ordered Hf0.5Ti0.5Si [P2_1/m], point defect Sb(Si) (next to 4 Hf, 2 Si and 3 Ti), 1 of 16 replaced
functional: r2SCAN meta-GGA
remark: doubtful: the average over energy may be far from the value at the Fermi level itself, and can even change the other way
density of states within about 0.4 eV of the Fermi level: 0.348 states/eV per atom

NiIr11 [P-6m2], point defect Cu(Ir) (site 5 of 6), 2.27% Cu doping
functional: DFT (PBE)
density of states within about 0.4 eV of the Fermi level: 1.265 states/eV per atom

Ti2TaNbAl12 [Pmmm], neutral Al vacancy (site 1 of 6), 32-atom cell
functional: rSCAN
density of states within about 0.4 eV of the Fermi level: 0.415 states/eV per atom

Al2CuIr [P4/mmm]
functional: DFT (PBE)
density of states within about 0.4 eV of the Fermi level: 0.287 states/eV per atom

AlPd5I2, point defect Te(I) in a sheet, 1 of 8 replaced
functional: r2SCAN meta-GGA
remark: doubtful
density of states within about 0.4 eV of the Fermi level: 0.404 states/eV per atom

Mo3NbAs4 [Pm], point defect Ge(As) (site 1 of 4), 1 in every 16, with -1% equibiaxial strain parallel to (001) in the ordered crystal's frame
functional: r²SCAN+D3(BJ)-ATM
density of states within about 0.4 eV of the Fermi level: 0.525 states/eV per atom

GaAg2Li [Fm-3m], neutral point defect Li(Ga), 32-atom host supercell
functional: PW91
density of states within about 0.4 eV of the Fermi level: 0.269 states/eV per atom

NbScS2Se2 [P3m1], point defect Bi(Se) (next to 3 Nb), 1 of 8 replaced
functional: DFT-LDA
density of states within about 0.4 eV of the Fermi level: 0.482 states/eV per atom

CdO [Fm-3m]
functional: LDA+SOC
density of states within about 0.4 eV of the Fermi level: 0.310 states/eV per atom

PdAu [R-3m], neutral Pd vacancy, under +0.75% of biaxial strain in the (0001) plane ({111} on the underlying cubic axes), 32-atom cell
functional: DFT (PBEsol)
remark: doubtful: the average over energy may be far from the value at the Fermi level itself, and can even change the other way
density of states within about 0.4 eV of the Fermi level: 0.681 states/eV per atom

fluorite-type CoSi2 [Fm-3m], Al substituting for Co, 1 in 8
functional: r²SCAN+rVV10
density of states within about 0.4 eV of the Fermi level: 0.233 states/eV per atom

TiSi2-type titanium digermanide, point defect Ta(Ti), 25% Ta doping
functional: rVV10
density of states within about 0.4 eV of the Fermi level: 0.340 states/eV per atom

ReWTa2S8 [Pmm2], neutral point defect V(Ta) (site 2 of 2), 24-atom host supercell
functional: rev-vdW-DF2
density of states within about 0.4 eV of the Fermi level: 0.537 states/eV per atom

AgCr2Te4 [I4_1/amd], point defect Li(Ag), 1 of 4 replaced
functional: DFT (PBE)
density of states within about 0.4 eV of the Fermi level: 0.319 states/eV per atom
spin polarisation near the Fermi level: 34.44 %
net spin moment of the cell: 22.09 μB
largest spin moment on one atom: 3.425 μB

W3TaSe8 [Pmm2]
functional: DFT (PBEsol)
remark: doubtful
density of states within about 0.4 eV of the Fermi level: 0.255 states/eV per atom

Sc2PBr3 [P4/mmm], point defect Se(P), 1 of 4 replaced
functional: DFT (PBE)
density of states within about 0.4 eV of the Fermi level: 0.277 states/eV per atom